Calculated properties

HISS run on monoclinic HfO2 (space group P21/c), Te on O's site, on the O site with 4 Hf neighbours at a mean 2.20 Å, net spin 0 μB at charge +6 and 1 μB at charge +5 (remark: it has rearranged away from the named sites; one charge is never the lowest (negative U); an unsure charge correction; one vibration describes it poorly; the host also self-traps holes; such barriers missed their lab check, and real ones can be far lower) finished: classical hole-capture energy barrier from the crossing of the configuration-coordinate curves, initial charge +5 = 0.04 eV, Marcus barrier height for hole trapping at the defect with charge +5 = 0.03 eV